Formula; Space group; System; Theory; Remark; Result; expt.
monoclinic LiTlCl₄; C2/m; 2D sheet, layer count 3; rVV10; -; calculated energy band gap 1.78 eV; -
monoclinic HfZr₂SeSTe₄; Cm; -; MACE-MPA-0 (machine-learned potential); doubtful: it includes the strain energy of another functional's geometry; enthalpy of mixing ΔH_mix from the Cm end members HfZr₂Se₂Te₄ and HfZr₂S₂Te₄ 2.590 meV/atom; -
tetragonal palladium silicide; P4/nmm; Al incorporated on the Si sublattice, on 1 of 8 sublattice sites; LAK; doubtful: it includes the strain energy of another functional's geometry; energy of substitution -0.55 eV; -
trigonal RaCd₂Sb₂; P3̄m1; -; PET-MAD-S 1.6 (machine-learned potential); -; atomic volume 34.2 Å3/atom; -
Sc5Al3N8; P4mm; neutral O interstitial, 32-atom cell, from the pure elements; SevenNet-l3i5 (machine-learned potential); -; E_f -0.22 eV; -
L12 CrPd3; Pm-3m; -; DFT-r2SCAN; -; "DOS within ~0.4 eV of EF 1.100 states/eV per atom; highest spin magnetic moment among all atomic sites 3.576 μB"; -
hexagonal manganese; P6₃/mmc; (0001) slab, d_slab = 9.9 Å; DFT-HSE06; -; DOS within ~0.2 eV of EF 0.587 states/eV per atom; -
Ni4Al; Imma; -; DFT-HSE06; doubtful: it includes the strain energy of another functional's geometry; formation enthalpy -0.29 eV per atom; -
cubic PtCo₃Al₄; Im3̄m; -; DFT-PBEsol; -; calculated energy band gap 0.00 eV; -
ScBi2S4Cl; C2/m; (010) surface, 9.8 Å film; vdW-DF-cx; -; electron affinity 4.77 eV; -
MgVO3; Cmcm; -; DFT-HSE06; -; highest spin magnetic moment among all atomic sites 0.713 μB; -
BaSi2; P4332; Na substituting for Ba, 1 in 8; DFT-HSE06; -; "calculated largest energy gap near the Fermi level 0.318 eV; calculated gap between the highest occupied and lowest unoccupied levels 0.000 eV"; undoped BaSi2 (Pnma): band gap 1.3 eV
tetragonal HfTi₃Cu₂; P4mm; (110) slab, d_slab = 6.3 Å; HISS; -; workfunction 4.02 eV; -
rhombohedral LaY₂B₆; R3̄m; -; DFT-HSE06; -; atomic volume 12.7 Å3/atom; -
MnPtCo2Ni4B8; Cm; -; MACE-MPA-0 (machine-learned potential); -; atomic volume 8.3 Å3/atom; -
orthorhombic Zr₂AuC; Cmcm; -; DFT-PBEsol; -; atomic volume 16.2 Å3/atom; -
SrV2O6; C2/m; -; DFT-r2SCAN; -; calculated energy band gap 2.83 eV; -
cubic uranium antimonide; Fm3̄m; (001) slab, d_slab = 15.2 Å; PBEsol+SOC; -; net spin moment 1.11 μB per atom; -
tetragonal Nb₅Mo₄Cu; P4/mmm; -; MACE-MPA-0 (machine-learned potential); -; "Hill-averaged shear modulus GH 65.49 GPa; E_Hill 178.8 GPa; elastic stiffness coefficient c11 392.8 GPa; elastic stiffness coefficient c12 137.7 GPa; elastic stiffness coefficient c13 142.5 GPa; elastic stiffness coefficient c33 363.8 GPa"; -
WMo4Rh5; P4/mmm; -; DFT-r2SCAN; -; DOS within ~0.4 eV of EF 0.584 states/eV per atom; -
CuInSiTe4; I-4; Se substituting for Te, 1 in 20; DFT (LDA); doubtful: it includes the strain energy of another functional's geometry; energy of substitution -0.39 eV; -
tetragonal Hf₂Ta₃Nb₂C₇; I4mm; N incorporated on the C sublattice (site 6 of 7), with 14.3% nitrogen; BLYP; -; DOS within ~0.4 eV of EF 0.309 states/eV per atom; -
monoclinic Mg₃Zn₃S₄Se₂; Cm; Sb incorporated on the Se sublattice (next to 2 Mg and 2 Zn), on 1 of 6 sublattice sites; r2SCAN+D3(BJ); -; "net spin magnetic moment per cell 1 μB; highest spin magnetic moment among all atomic sites 0.314 μB"; -
Mg2Cd2S3Te; P3m1; (11-20) surface, 8.4 Å film; r2SCAN+D3(BJ); -; calculated lowest direct band-gap energy E_dir 2.269 eV; -
K2ScTlCl6; R3; Ba substituting for K (site 1 of 2), 1 in 8; PET-OMat-S (machine-learned potential); -; energy of substitution -1.26 eV; -
Pt2Cu4Al9; R3; Pb substituting for Pt (site 2 of 2), 1 in 4; DFT-PBEsol; -; DOS within ~0.4 eV of EF 0.287 states/eV per atom; -
rhombohedral Ru₂CoNi₂Al₃; R3m; neutral Ru-on-Al antisite (site 2 of 3), 32-atom simulation cell, with respect to the elemental phases; SevenNet-l3i5 (machine-learned potential); -; E_f 2.00 eV; -
cubic Ni₂GeS₄; Fd3̄m; -; DFT (LDA); -; atomic volume 15.9 Å3/atom; -
tetragonal CsTl₂NbTe₄; I4̄2m; (001) slab, d_slab = 9.0 Å; DFT-PBEsol; -; surface energy σ 0.10 J m-2; -
Fe2NiAs; I4/mmm; (100) surface, 3.5 Å film; PET-OMat-S (machine-learned potential); -; surface energy σ 1.43 J m-2; -
monoclinic MgZn₃W₄O₁₆; P2; neutral Mg interstitial, supercell of 24 atoms; HLE16; doubtful: a missing or small moment may come from starting with too little spin, or none; highest spin magnetic moment among all atomic sites 0.024 μB; -
antiperovskite MgCo3C; Pm-3m; Li substituting for Mg, 1 in 8; DFT-PBEsol; doubtful; net spin magnetic moment per cell 8.89 μB; -